1. Zr-substituted Pca2₁ HfO2, 25% of cation sites, stress-free, one SQS (Hf24Zr8O64), homogeneous switching, polar layers become spacers and spacers become polar: r2SCAN (remark: the same calculation in r2SCAN+rVV10 missed its lab check; another path to the same state is lower; real films switch at far lower fields) intrinsic coercive field from the path's steepest slope (forward) 15.1 MV/cm, intrinsic coercive field from the path's steepest slope (backward) 15.2 MV/cm
2. wurtzite-type GaN with magnesium substituted on 16.7% and niobium on 8.33% of the cation sites, cell relaxed to zero stress, single Ga36Mg8Nb4N48 SQS, all units switched together via the layered hexagonal phase: LDA (remark: the same calculation in r2SCAN+rVV10 missed its lab check; real films switch at far lower fields) intrinsic coercive field from the path's steepest slope (forward) 30.6 MV/cm, intrinsic coercive field from the path's steepest slope (backward) 28.9 MV/cm
3. wurtzite AlN with 8.33% Zn on the cation sublattice and 8.33% O on the anion sublattice, cell relaxed to zero stress, single Al44Zn4N44O4 SQS, all units switched together via the layered hexagonal phase: LDA (remark: the same calculation in r2SCAN+rVV10 missed its lab check; real films switch at far lower fields) intrinsic coercive field from the path's steepest slope (forward) 27.8 MV/cm, intrinsic coercive field from the path's steepest slope (backward) 26.7 MV/cm
4. wurtzite-structure AlN with 8.33% of its cation sites occupied by B, ε = -2% (biaxial), (0001) film, Al44B4N48 SQS supercell, collective wurtzite-to-wurtzite inversion via the layered-hexagonal geometry: PBEsol (remark: the same calculation in r2SCAN+rVV10 missed its lab check; real films switch at far lower fields) intrinsic coercive field from the path's steepest slope (forward) 43.0 MV/cm, intrinsic coercive field from the path's steepest slope (backward) 43.2 MV/cm
5. polar Pca2₁ HfO2 with cation-site Sc and anion-site F fractions of 12.5% and 6.25% respectively, cell relaxed to zero stress, single Hf28Sc4O60F4 SQS, all units switched together through Pbcm, oxygen penetrating the cation planes: r2SCAN (remark: the same calculation in r2SCAN+rVV10 missed its lab check; real films switch at far lower fields) intrinsic coercive field from the path's steepest slope (forward) 16.9 MV/cm, intrinsic coercive field from the path's steepest slope (backward) 17.0 MV/cm
6. polar orthorhombic (Pca21) ZrO2 with Al on 6.25% of the cation sites and compensating vacancies on 1.56% of the O sites, (111) film at +1% biaxial strain, one quasi-random Zr30Al2O63 cell, uniform polarization reversal with the polar and spacer layers swapping roles: PBEsol (remark: the same calculation in r2SCAN+rVV10 missed its lab check; real films switch at far lower fields) intrinsic coercive field from the path's steepest slope (forward) 5.1 MV/cm, intrinsic coercive field from the path's steepest slope (backward) 2.1 MV/cm
7. polar orthorhombic (Pca21) ZrO2 with Dy on 6.25% of the cation sites and compensating vacancies on 1.56% of the O sites, stress-free, one quasi-random Zr30Dy2O63 cell, uniform polarization reversal with oxygen crossing the cation planes, through Pbcm: r2SCAN+rVV10 (remark: this method missed its lab check; real films switch at far lower fields) intrinsic coercive field from the path's steepest slope (forward) 15.2 MV/cm, intrinsic coercive field from the path's steepest slope (backward) 13.9 MV/cm
8. Pca2_1 Hf0.5Zr0.5O2:Al with 6.25% Al on the cation sublattice and 1.56% compensating plus 1.56% uncompensated V_O on the O sublattice, unstressed, one Hf15Zr15Al2O62 SQS, uniform polarization inversion, polar → tetragonal → reversed polar: r2SCAN (remark: the same calculation in r2SCAN+rVV10 missed its lab check; the tetragonal structure is distorted; real films switch at far lower fields) intrinsic coercive field from the path's steepest slope (forward) 12.2 MV/cm, intrinsic coercive field from the path's steepest slope (backward) 5.3 MV/cm
9. gallium- and scandium-doped Pca2_1 Hf0.5Zr0.5O2 with the two dopants on 6.25% and 6.25% of the cation sites respectively and 3.12% of the O sites vacant for charge compensation, unstressed, one Hf14Zr14Ga2Sc2O62 SQS, uniform polarization inversion, polar → tetragonal → reversed polar: r2SCAN+rVV10 (remark: this method missed its lab check; a more distorted form of the stress-free polar phase is lower; includes an atom's hop to another site; real films switch at far lower fields) intrinsic coercive field from the path's steepest slope (forward) 14.4 MV/cm, intrinsic coercive field from the path's steepest slope (backward) 11.4 MV/cm
10. wurtzite Al0.67Sc0.33N doped with Si (12.5% of cation sites), charge-compensated by cation vacancies (4.17% of cation sites), cell relaxed to zero stress, single Al24Sc16Si6N48 SQS, all units switched together via the layered hexagonal phase: LDA (remark: the same calculation in r2SCAN+rVV10 missed its lab check; real films switch at far lower fields) intrinsic coercive field from the path's steepest slope (forward) 12.3 MV/cm, intrinsic coercive field from the path's steepest slope (backward) 12.3 MV/cm
11. polar orthorhombic (Pca21) Hf0.5Zr0.5O2 with La on 6.25% of the cation sites and compensating vacancies on 1.56% of the O sites, stress-free, one quasi-random Hf15Zr15La2O63 cell, uniform polarization reversal with oxygen crossing the cation planes, through Pbcm: r2SCAN+rVV10 (remark: this method missed its lab check; real films switch at far lower fields) intrinsic coercive field from the path's steepest slope (forward) 16.5 MV/cm, intrinsic coercive field from the path's steepest slope (backward) 15.7 MV/cm
12. polar orthorhombic (Pca21) ZrO2 with Ba on 3.12% of the cation sites and compensating vacancies on 1.56% of the O sites, (001) film at 0% biaxial strain, one quasi-random Zr31BaO63 cell, uniform polarization reversal with oxygen crossing the cation planes, through Pbcm: r2SCAN (remark: the same calculation in r2SCAN+rVV10 missed its lab check; real films switch at far lower fields) intrinsic coercive field from the path's steepest slope (forward) 15.9 MV/cm, intrinsic coercive field from the path's steepest slope (backward) 15.1 MV/cm
13. Ca-doped polar orthorhombic Hf0.5Zr0.5O2 (Pca2₁) with Ca on 3.12% of cation sites and charge-compensating vacancies on 1.56% of O sites, (001) thin film, in-plane biaxial strain -3%, one Zr16Hf15CaO63 quasirandom supercell, homogeneous ferroelectric switching along the polar/spacer layer-exchange path: LDA (remark: the same calculation in r2SCAN+rVV10 missed its lab check; real films switch at far lower fields) intrinsic coercive field from the path's steepest slope (forward) 11.1 MV/cm, intrinsic coercive field from the path's steepest slope (backward) 8.7 MV/cm
14. Pca21-phase ZrO2 with silicon on 3.12% of its cation sites and charge-uncompensated vacancies on 1.56% of its O sites, cell relaxed to zero stress, single Zr31SiO63 SQS, all units switched together through Pbcm, oxygen penetrating the cation planes: PBEsol (remark: the same calculation in r2SCAN+rVV10 missed its lab check; real films switch at far lower fields) intrinsic coercive field from the path's steepest slope (forward) 15.2 MV/cm, intrinsic coercive field from the path's steepest slope (backward) 15.5 MV/cm
15. Sn-substituted Pca2₁ HfO2, 18.8% of cation sites, unstressed, one Hf26Sn6O64 SQS, uniform polarization inversion, polar → tetragonal → reversed polar: r2SCAN (remark: the same calculation in r2SCAN+rVV10 missed its lab check; the tetragonal structure is distorted; real films switch at far lower fields) intrinsic coercive field from the path's steepest slope (forward) 19.4 MV/cm, intrinsic coercive field from the path's steepest slope (backward) 17.6 MV/cm
16. wz-AlN with O impurities on 12.5% of anion lattice sites, compensated by vacancies on 4.17% of cation lattice sites, unstressed, Al46N42O6 simulation cell, collective (uniform) polarization switching through a layered hexagonal intermediate structure: PBEsol (remark: the same calculation in r2SCAN+rVV10 missed its lab check; real films switch at far lower fields) intrinsic coercive field from the path's steepest slope (forward) 25.2 MV/cm, intrinsic coercive field from the path's steepest slope (backward) 25.2 MV/cm